First-principles data

hexagonal diplatinum silicide (Pt₂Si) in P6₃/mmc, under 20 GPa by GGA-PBEsol → density of states within about 0.2 eV of the Fermi level 0.458 states/eV per atom
cubic TaNbW₂ in F-43m by r²SCAN → density of states within about 0.2 eV of the Fermi level 0.703 states/eV per atom, mean Fermi velocity 6.815 10⁵ m/s